Calculated properties

At the ωB97M-V/SMD//B3LYP-D4 level, the aqueous cleavage of the Si-N bond of Si(OH)-NH at a corner of the cage Si4(NH)6, whose other corners bear H (a cluster model of silicon nitride) by acid hydrolysis with H3O⁺ (3 further explicit waters, etchant at 1 mol/L, associative path) (remark: this method missed its lab check; in ωB97M-V/SMD it lies below a neighboring minimum, so is no barrier from that side) shows a relative Gibbs energy of TS2 (Si-N cleavage and H transfer, 25 °C, separated reactants = 0) of -11.5 kJ/mol.

According to ωB97M-V/C-PCM//B3LYP-D4, the aqueous cleavage of the V-O bond of VO(OH)2-OVO(OH)2 (a cluster model of V2O5) by H3PO4 (3 further explicit waters, etchant at 1 mol/L, a path on which the metal first binds the new group) (remark: this method missed its lab check; in ωB97M-V/SMD it lies below a neighboring minimum, so is no barrier from that side; includes the metal's uptake of water; the metal may hold too few waters; forms with a further bridge, which can be much lower, were left out) has a free energy of the hydrogen-transfer transition state TS2 with respect to the isolated reactants at 25 °C of 39.6 kJ/mol.

According to LC-ωPBE-D3(BJ)/SMD//B3LYP-D4, the reaction of H3O⁺(aq) with the SiBN model cluster B(OH)2-NHSiH3 that hydrolyzes the B–N bond (3 further explicit waters, etchant at 1 mol/L, associative path) (remark: this method missed its lab check; in ωB97M-V/SMD it lies below a neighboring minimum, so is no barrier from that side) has a free energy of the hydrogen-transfer transition state TS2 with respect to the isolated reactants at 25 °C of 20.8 kJ/mol.

At the ωB97M-V/C-PCM//B3LYP-D4 level, Si(OSiH3)3-OH + NH4⁺/F⁻ (aqueous Si–O cleavage, SiO2 cluster model) (3 further explicit waters, etchant at 1 mol/L, its parts already together, associative path) (remark: this method missed its lab check; in ωB97M-V/SMD it lies below a neighboring minimum, so is no barrier from that side; a structure keeps a stray imaginary mode) shows a free energy of the hydrogen-transfer transition state TS2 with respect to the isolated reactants at 25 °C of 44.5 kJ/mol.

At the PBE0-D3(BJ)/SMD//B3LYP-D4 level, the aqueous cleavage of the Si-N bond of Si(OH)3-NHSiH3 (a cluster model of silicon nitride) by water (helped by acetic acid) (3 further explicit waters, etchant at 1 mol/L, associative path) (remark: this method missed its lab check; in ωB97M-V/SMD it lies below a neighboring minimum, so is no barrier from that side) shows a free energy of the hydrogen-transfer transition state TS2 with respect to the isolated reactants at 25 °C of 17.3 kJ/mol.

According to DLPNO-CCSD(T)/CBS//B3LYP-D4 plus ωB97M-V/SMD solvation, the aqueous cleavage of the Si-Cl bond of SiCl2(OH)-Cl by acid hydrolysis with H3O⁺ (3 further explicit waters, etchant at 1 mol/L, associative path) (remark: this method missed its lab check; in ωB97M-V/SMD it lies below a neighboring minimum, so is no barrier from that side; probably too high, as the hydronium must stay beside the bond) has a free energy of the hydrogen-transfer transition state TS2 with respect to the isolated reactants at 25 °C of 74.1 kJ/mol.

According to LC-ωPBE-D3(BJ)/SMD//B3LYP-D4, the aqueous cleavage of the W-O bond of WO2(OH)-OWO2OH (a cluster model of WO3) by HO2⁻ (keeping its O-O bond) (3 further explicit waters, etchant at 1 mol/L, a path on which the metal first binds the new group) (remark: this method missed its lab check; in ωB97M-V/SMD it lies below a neighboring minimum, so is no barrier from that side; includes the metal's uptake of water; the metal may hold too few waters; forms with a further bridge, which can be much lower, were left out) has a free energy of the hydrogen-transfer transition state TS2 with respect to the isolated reactants at 25 °C of -83.9 kJ/mol and a Gibbs free energy of TS3 (W-O bond cleavage) relative to the separated reactants at 25 °C of -61.4 kJ/mol.

According to ωB97M-V/SMD//B3LYP-D4, the aqueous cleavage of the B-O bond of B(OH)2-OSi(OH)3 (a cluster model of borosilicate glass) by HF with acetic acid (3 further explicit waters, etchant at 1 mol/L, its parts already together, associative path) (remark: this method missed its lab check; in ωB97M-V/SMD it lies below a neighboring minimum, so is no barrier from that side) has a free energy of the hydrogen-transfer transition state TS2 with respect to the isolated reactants at 25 °C of 20.7 kJ/mol.

At the r2SCAN-D4/SMD//B3LYP-D4 level, the aqueous cleavage of the Si-O bond of Si(OSiH3)(OH)2-OSiH3 (a cluster model of SiO2) by water (helped by H3PO4) (3 further explicit waters, etchant at 1 mol/L, associative path) (remark: this method missed its lab check; in ωB97M-V/SMD it lies below a neighboring minimum, so is no barrier from that side) shows a Gibbs free energy change from the isolated reactants to the second transition state (involving 2 H transfers) at 25 °C of 66.8 kJ/mol and a ΔG(TS3, Si–O cleavage + H transfer) vs. separated reactants at 25 °C of 72.6 kJ/mol.

According to r2SCAN-D4/SMD//B3LYP-D4, aqueous-phase Si–O bond scission in the SiO2 model cluster Si(OSiH3)F2-OSiH3 by H2O with the assistance of H2PO4⁻ (3 further explicit waters, etchant at 1 mol/L, associative path) (remark: this method missed its lab check; in ωB97M-V/SMD it lies below a neighboring minimum, so is no barrier from that side) has a free energy of the hydrogen-transfer transition state TS2 with respect to the isolated reactants at 25 °C of 9.2 kJ/mol and a ΔG‡ for H transfer via TS3 measured from the separated reactants at 25 °C of 21.9 kJ/mol.

At the r2SCAN-D4/SMD//B3LYP-D4 level, the aqueous cleavage of the Sb-O bond of Sb(OH)2-OSb(OH)2 (a cluster model of the native oxide of a III-V compound of Sb) by H3PO4 (3 further explicit waters, etchant at 1 mol/L, associative path) (remark: this method missed its lab check; no saddle was found, so a constrained structure stands in for it) shows a ΔG‡(TS2) with respect to the separated reactants for Sb–O bond scission at 25 °C of 3.1 kJ/mol.

According to r2SCAN-D4/SMD//B3LYP-D4, Si-O bond breaking by OH⁻(aq) in SiO2 modeled as a Si(OH)3-OSi(OH)3 cluster (6 further explicit waters, etchant at 1 mol/L, associative path) (remark: this method missed its lab check; in ωB97M-V/SMD it lies below a neighboring minimum, so is no barrier from that side) has a Gibbs free energy change from the isolated reactants to the second transition state (involving 2 H transfers) at 25 °C of 4.8 kJ/mol.

At the PBE0-D3(BJ)/SMD//B3LYP-D4 level, the aqueous cleavage of the Ge-Si bond of Ge(OSiH3)2(SiH3)-SiH3 (a cluster model of SiGe under its native oxide) by water (3 further explicit waters, in pure water, direct path with no adduct) (remark: this method missed its lab check; in ωB97M-V/SMD it lies below a neighboring minimum, so is no barrier from that side) shows a Gibbs free energy change from the isolated reactants to the second transition state (involving 2 H transfers) at 25 °C of 140.8 kJ/mol.

According to PBE0-D3(BJ)/SMD//B3LYP-D4, the aqueous cleavage of the Si-Ge bond of Si(GeH3)(OH)2-GeH3 (a cluster model of SiGe) by HF (3 further explicit waters, etchant at 1 mol/L, associative path) (remark: this method missed its lab check; the vibrations don't confirm a saddle) has a ΔG‡(TS2) with respect to the separated reactants for Si–Ge bond scission at 25 °C of 55.0 kJ/mol.

According to ωB97M-V/SMD//B3LYP-D4, Si–N bond cleavage by aqueous OH⁻ in the silicon nitride cluster model Si(NHSiH3)2F-NHSiH3 (3 further explicit waters, etchant at 1 mol/L, associative path) (remark: this method missed its lab check; in ωB97M-V/SMD it lies below a neighboring minimum, so is no barrier from that side) has a free energy of the hydrogen-transfer transition state TS2 with respect to the isolated reactants at 25 °C of 18.0 kJ/mol.

At the PBE0-D3(BJ)/SMD//B3LYP-D4 level, the cleavage of the Si-N bond in Si(NHSiH3)(NH2)2-NHSiH3 (a Si3N4 model cluster) by aqueous F⁻ (3 further explicit waters, etchant at 1 mol/L, associative path) (remark: this method missed its lab check; in ωB97M-V/SMD it lies below a neighboring minimum, so is no barrier from that side) shows a free energy of the hydrogen-transfer transition state TS2 with respect to the isolated reactants at 25 °C of 66.2 kJ/mol.

At the ωB97M-V/SMD//B3LYP-D4 level, the aqueous cleavage of the Si-Si bond of SiH3-SiH3 (a cluster model of silicon) by F⁻ (3 further explicit waters, etchant at 1 mol/L, associative path) (remark: this method missed its lab check; no saddle was found, so a constrained structure stands in for it; in ωB97M-V/SMD it lies below a neighboring minimum, so is no barrier from that side) shows a ΔG(separated reactants → TS2) for Si–Si bond cleavage at 25 °C of 81.1 kJ/mol.

According to r2SCAN-D4/SMD//B3LYP-D4, the Si(NHSiH3)(OH)2-NHSiH3 + H3O⁺ acid hydrolysis reaction in water (Si–N cleavage, silicon nitride cluster model) (3 further explicit waters, etchant at 1 mol/L, associative path) (remark: this method missed its lab check; in ωB97M-V/SMD it lies below a neighboring minimum, so is no barrier from that side) has a free energy of the hydrogen-transfer transition state TS2 with respect to the isolated reactants at 25 °C of 27.1 kJ/mol and a ΔG‡ for H transfer via TS3 measured from the separated reactants at 25 °C of 33.5 kJ/mol.

According to ωB97M-V/SMD//B3LYP-D4, Si–Ge bond cleavage in Si(GeH3)(OH)2-GeH3 (a cluster model of SiGe) by NH3 in aqueous solution (3 further explicit waters, etchant at 1 mol/L, associative path) (remark: this method missed its lab check; in ωB97M-V/SMD it lies below a neighboring minimum, so is no barrier from that side; the vibrations don't confirm a saddle) has a ΔG‡(TS2) with respect to the separated reactants for Si–Ge bond scission at 25 °C of 67.8 kJ/mol.

At the ωB97M-V/C-PCM//B3LYP-D4 level, Si–H bond cleavage in SiH2F-H by H2O in aqueous solution (3 further explicit waters, in pure water, associative path) (remark: this method missed its lab check; in ωB97M-V/SMD it lies below a neighboring minimum, so is no barrier from that side) shows a Gibbs free energy change from the isolated reactants to the second transition state (involving 2 H transfers) at 25 °C of 68.2 kJ/mol.

At the r2SCAN-D4/SMD//B3LYP-D4 level, the silicon nitride wet-etch step in which water, aided by H3PO4, cleaves the Si-N bond of the model cluster Si(OH)3-N(SiH3)2 in aqueous solution (3 further explicit waters, etchant at 1 mol/L, associative path) (remark: this method missed its lab check; in ωB97M-V/SMD it lies below a neighboring minimum, so is no barrier from that side) shows a free energy of the hydrogen-transfer transition state TS2 with respect to the isolated reactants at 25 °C of 38.7 kJ/mol and a Gibbs free energy of TS3 (Si-N bond cleavage) relative to the separated reactants at 25 °C of 38.2 kJ/mol.

According to ωB97M-V/C-PCM//B3LYP-D4, HO2⁻-mediated Si–H bond oxidation of the SiGe model cluster Si(GeH3)F2–H in aqueous solution (3 further explicit waters, etchant at 1 mol/L, multistep oxidation) (remark: this method missed its lab check; probably too high, as this functional overestimates saddles with a long O-O bond) has a Gibbs free energy of TS2 (H–O formation, Si–H and O–O cleavage, H transfer) relative to the separated reactants at 25 °C of 20.1 kJ/mol.

At the ωB97M-V/SMD//B3LYP-D4 level, Si–N bond cleavage in Si(NH2)3-NHSi(CH3)3 (a cluster model of SiCN) by H3PO4 in aqueous solution (3 further explicit waters, etchant at 1 mol/L, associative path) (remark: this method missed its lab check; in ωB97M-V/SMD it lies below a neighboring minimum, so is no barrier from that side) shows a Gibbs free energy change from the isolated reactants to the second transition state (involving 2 H transfers) at 25 °C of -13.8 kJ/mol and a ΔG‡ for H transfer via TS3 measured from the separated reactants at 25 °C of -51.5 kJ/mol.

At the ωB97M-V/C-PCM//B3LYP-D4 level, the aqueous cleavage of the Si-Si bond of SiH3-SiH3 (a cluster model of silicon) by HO2⁻ (keeping its O-O bond) (3 further explicit waters, etchant at 1 mol/L, associative path) (remark: this method missed its lab check; no saddle was found, so a constrained structure stands in for it) shows a ΔG(separated reactants → TS2) for Si–Si bond cleavage at 25 °C of 39.5 kJ/mol.